Calculated properties

Q: What does vdW-DF-C09 give for HfAuGa [P-6m2, #187] (+4.5% (0001) biaxial strain) (remark: doubtful)?
A: The calculated band gap is 0.00 eV.